Computed values

According to Stillinger-Weber (force field), ordered Cd0.5Zn0.5S in No. 160 has a volume per atom of 22 A^3/atom.